GaP, Ga-site Ru, charge -1, spin 1, about C3v symmetry, nucleus: Ru with 4 P at 2.27 to 2.32 Å, part of the defect and with the most spin by hybrid DFT (HSE06) (remark: not checked against measurements; the ground state is unsure) => e²Qq/h for ¹⁰¹Ru 196 MHz, electric field gradient asymmetry parameter 0.00